Simulation summary

Calculations on SiH4 adsorbed on F-precovered Mo(110) with 10.7 F atoms per nm² (1.12 nm² cell) with rev-vdW-DF2 (remark: this method missed its lab check on clean surfaces; the layer rearranges into a higher form than its reference, and a lower one may exist; an adsorbed state may be short-lived; it may split as it lands; the layer has a lower arrangement that the search missed) yield a ΔE_ads (negative for stable adsorption) of -1.31 eV and a weakening of adsorption relative to the clean surface (positive if weaker) of 1.14 eV.